Computed values

formula & space group & system & method & remark & emission bandwidth at 300 K for hole capture by a center of charge -1 [eV] \\
\hline
ordered Ga$_{0.75}$Al$_{0.25}$P & P$\bar{4}$3m & interstitial C atom ($\mathrm{C_{i}}$), an ordered alloy & DD-RSH-CAM & a lower state may be missing; this method missed its lab check on levels & 0.37 \\